Calculated properties

PET-OMAD-S (machine-learned potential) run on CdBr2, sheet finished: average in-plane Young's modulus of the sheet = 23.81 N/m
PET-OMAD-S (machine-learned potential) run on SnBiSbS4, sheet finished: average in-plane Young's modulus of the sheet = 60.43 N/m